the precursor complex in the gas-phase ligand metathesis of NbCl5 with AlH(CH3)2 giving NbHCl4 and Al(CH3)2Cl (multiplicity: singlet) was studied in ωB97X-D3(BJ), where its scissile Nb–Cl bond distance equals 2.57 angstrom, its Nb-Cl Mayer bond order (bond broken by the reaction) equals 0.58, its scissile Al–H bond distance equals 1.58 angstrom, its Al-H Mayer bond order (bond broken by the reaction) equals 0.97, its Nb-H internuclear distance for the bond formed in going from reactants to products equals 4.04 angstrom and its Mayer bond order for the niobium–hydrogen bond established in the course of the reaction equals 0.00.

the insertion reaction NbCl5 + SiF2 → Nb(SiClF2)Cl4 in the gas phase was studied in ωB97X-D3(BJ), where its r(Nb···Cl) in the product (cleaved bond) equals 3.47 angstrom, its Nb-Cl Mayer BO (cleaved bond, product) equals 0.10, its new Nb–Si bond length in the product equals 2.57 angstrom, its Mayer bond order between the newly bonded Nb and Si atoms in the product equals 0.93, its new Si–Cl bond length in the product equals 2.04 angstrom and its Mayer bond order between the newly bonded Si and Cl atoms in the product equals 1.18.